{"formula": "Na2PdH2", "sg": "I4/mmm, tetragonal", "case": "r2SCAN lattice parameters and atomic positions", "xc": "DFT (PBEsol)", "ρ₀λ product along a (constant mean free path approximation) [×10⁻¹⁶ Ω m²]": 36.8, "ρ₀λ product along c (constant mean free path approximation) [×10⁻¹⁶ Ω m²]": 535, "resistivity-mean free path product ρλ in the constant-λ approximation (from the orientationally averaged conductivity) [×10⁻¹⁶ Ω m²]": 53.3}
{"formula": "gaseous MoEt4", "xc": "ωB97M-V//PBE0-D3(BJ)", "spin-state splitting E_BS-singlet − E_triplet [kJ/mol]": 38.3}
{"formula": "C", "sg": "Fd-3m, cubic", "case": "carbon-magnesium pair (C_{i}–Mg_{C}), charge -2, atom: Mg with 11 C at 1.89 to 2.59 Å, part of the defect", "xc": "HSE06 ΔSCF on r²SCAN geometries", "remark": "such values missed their lab check, which had only other elements; the frozen core may make Mg's shifts 10 to 20% too large", "ΔE_B(Mg 2p) relative to Mg_C (q = -2) [eV]": 2.24}
{"formula": "the gas-phase reaction [FeCl3]2 → 2 FeCl3", "xc": "a collision-limit estimate on ωB97M(2)//PBE0-D3(BJ)", "remark": "not checked against measurements; a ground state's spin is unsure", "maximum possible log10 k∞ at 200 °C, k∞ in s⁻¹": 2.3, "maximum possible log10 k∞ at 300 °C, k∞ in s⁻¹": 5.4, "maximum possible log10 k∞ at 400 °C, k∞ in s⁻¹": 7.5}
{"formula": "the gas-phase dissociative electron attachment e⁻ + InMe(SiH3) → InMe⁻ + SiH3", "xc": "ωB97M-V//ωB97X-D3(BJ)", "remark": "not checked against measurements", "0 K thermochemical threshold energy [eV]": 1.03}
{"formula": "polar orthorhombic (Pca21) Hf0.5Zr0.5O2 with Ti on 6.25% of the cation sites", "case": "(111) epitaxial film, +3% biaxial strain, alloy modeled by one Hf15Zr15Ti2O64 SQS", "xc": "r²SCAN+rVV10", "mean Bader net atomic charge on titanium [e]": 2.36, "mean Bader net atomic charge on hafnium [e]": 2.73, "mean Bader net atomic charge on zirconium [e]": 2.69, "mean Bader net atomic charge on oxygen [e]": -1.35}
{"formula": "low-density a-InGaZnO4 (ρ = 4.75 g/cm³)", "case": "O atom (neighbours Ga at 1.84 Å (which has 4 O), Zn at 1.89 Å (3 O), In at 2.09 Å (4 O); 2.82 Å from the defect) at an O vacancy (charge +2; the missing O was bonded to 1 In, 1 Ga and 1 Zn; nearest metals In at 2.3 Å, Zn at 2.4 Å, Ga at 2.7 Å, Zn at 2.9 Å and Zn at 3.5 Å)", "xc": "LAK on r²SCAN geometries", "remark": "such values missed their lab check; a learned potential made the glass; includes a lasting rearrangement of the glass", "¹⁷O quadrupole coupling C_Q (eQV_zz/h) [MHz]": 5.17, "η (EFG)": 0.18}
{"formula": "m-phase Hf0.5Zr0.5O2 (P21/c), W dopant at 12.5% of cation sites, compensating cation vacancies at 6.25% of cation sites", "case": "zero pressure, one Zr14Hf12W4O64 SQS", "xc": "HSE06 on r²SCAN+rVV10 geometries", "remark": "not checked against measurements; the polar phase is strongly distorted", "energy relative to the polar orthorhombic Pca2_1 phase [meV per formula unit]": -61.2}
{"formula": "thermal ALD, film: NiAl, starting surface: NiAl(110), mixed Al/Ni termination, pulse sequence: Ni(CO)4, Al(C2H5)3", "case": "doses: 10 Pa for 2 s then 100 Pa for 10 s, with 5 s purges", "xc": "a mean-field microkinetic model on r²SCAN+rVV10//rev-vdW-DF2 (worse than guessing on published processes)", "remark": "this model missed its lab check; growth from the precursor alone may be false; the model has no sink for the precursor's carbon, so any that stays limits growth; no growth of NiAl, with solid C favoured; that may be false, as this functional puts deposition too far uphill; not yet steady; a gap in growth may be false, as a full layer can jam in the model", "net Al deposition per ALD cycle at 200 °C [atoms/nm²]": 0.00, "net Ni deposition per ALD cycle at 200 °C [atoms/nm²]": 0.019}
{"formula": "H atom transfer from adsorbed CH3C(C)CH3 to the Al-terminated Al3Ti(110) surface, leaving CH3C(C)CH2*", "xc": "harmonic transition-state theory on rev-vdW-DF2", "remark": "this method missed its lab check on barriers", "decadic logarithm of the forward rate coefficient in s⁻¹ at 200 °C": 2.4, "decadic logarithm of the forward rate coefficient in s⁻¹ at 300 °C": 4.3, "decadic logarithm of the forward rate coefficient in s⁻¹ at 400 °C": 5.6, "base-10 logarithm of the per-site reverse rate constant in s⁻¹ at 300 °C and unit coverages": 6.4}
{"formula": "reaction Pt(CH3)3Cp(g) + 1/3 Si3H8(g) → PtSi(s) + CpH(g) + 3/2 C2H4(g) + 7/3 H2(g)", "xc": "optB88-vdW//rev-vdW-DF2", "remark": "this method missed its lab check, putting depositions too far uphill", "electronic energy change of the reaction, ΔE [eV]": -1.28, "Gibbs free energy change at 200 °C for gaseous reactants and products each at 1 bar [eV]": -3.57, "Gibbs free energy change at 300 °C for gaseous reactants and products each at 1 bar [eV]": -3.98, "Gibbs free energy change at 400 °C for gaseous reactants and products each at 1 bar [eV]": -4.38}
{"formula": "diamond cubic Si", "sg": "Fd-3m, cubic", "case": "carbon-boron pair (C_{i}–B_{Si}), charge +1, C3v symmetry, local vibrational mode: the 2nd highest of 2", "xc": "DFT (r2SCAN)", "remark": "the structure may be metastable in r2SCAN", "harmonic vibrational frequency shift on substituting ¹³C for the defect's ¹²C [cm-1]": -10.2, "harmonic vibrational frequency shift on substituting ¹⁰B for the defect's ¹¹B [cm-1]": 5.3, "change in harmonic wavenumber when one silicon-28 atom 1.91 Å from the defect's boron is replaced by silicon-30 [cm-1]": -7.6}
{"formula": "clean Ru(0001) surface", "case": "(ethylcyclopentadienyl)(pyrrolyl)ruthenium adsorbed on a full inhibitor layer of bis(dimethylamino)dimethylsilane (bound by SiMe2(NMe2)2 → SiC6H17N2* + ½ H2; 1.9 per nm²), less one molecule per cell,, 1.57 nm² slab cell, gas phase at 10 Pa", "xc": "transition-state theory on rev-vdW-DF2//r²SCAN+rVV10", "remark": "not checked against measurements; with estimated vibrations", "common logarithm of the fraction of sites occupied by the intact molecule at equilibrium at 250 °C, disregarding reactions": -1.1}
{"formula": "benzotriazole adsorbed on bare cubic TaN(100), distorted", "case": "adsorbed as the whole molecule, 0.65 per square nanometre", "xc": "rev-vdW-DF2", "remark": "the thin slab distorts; the surface is metastable, as it has a lower form", "shortest N-Ta bond length between adsorbate and surface [Å]": 2.13}
{"formula": "the reaction cyclo[C(CHCH2)CHCHCHCHCH]* + O* → cyclo[C(CHCH)CHCHCHCHCH]* + OH* on Mo(110)", "xc": "harmonic transition-state theory on rev-vdW-DF2", "remark": "this method missed its lab check on barriers", "log10 of the forward rate constant in s⁻¹ at 200 °C, per site at unit coverages": -0.3, "log10 of the forward rate constant in s⁻¹ at 300 °C, per site at unit coverages": 2.0, "log10 of the forward rate constant in s⁻¹ at 400 °C, per site at unit coverages": 3.7, "base-10 logarithm of the per-site reverse rate constant in s⁻¹ at 300 °C and unit coverages": 8.9}
{"formula": "the fcc Rh(111) / Mo-terminated A15 Mo3Si(001) junction", "case": "listed from the bottom up, matched at 15:4 surface cells, strained by up to 1.4%, each crystal's close-packed rows turned from the last one's by 14°", "xc": "RPBE", "remark": "the same calculation in r2SCAN missed its lab check; an idealized interface", "work of adhesion between bottom Rh and top Mo3Si [J/m²]": 4.35}